Simulation summary

* ZrTiSn2S8, sheet, +3% biaxial strain in its plane: GGA-PBEsol (remark: doubtful) directionally averaged hole effective mass (harmonic mean) 0.659 m_0
* scandium chromium hydride (ScCrH2) (space group Pmmm), uniaxially strained by -1% along [001]: MACE-MPA-0 (machine-learned potential) V/N 10 Å³ per atom